Simulation summary

tetragonal HfMnAu4 (space group P4/mmm) | rSCAN | density of states within about 0.2 eV of the Fermi energy 0.351 states/eV per atom | spin polarisation in the vicinity of the Fermi level 14.96 % | largest on-site spin moment 4.188 μB
cubic ScRu2Ga (space group Fm-3m) | r²SCAN | electron-phonon coupling parameter 0.858 | electron MFP at 300 K 2.325 nm
cubic IrRhCdIn (space group F-43m) | r²SCAN | D_calc 13.20 g/cm^3 | avg. NN distance rNN 2.774 Å | a 6.405 Å | ⟨d⟩ from the In site to its 8 NNs 2.774 Å
tetragonal RhZnAl4 (space group I41/amd) | BEEF-vdW | density of states within about 0.4 eV of the Fermi energy 0.387 states/eV per atom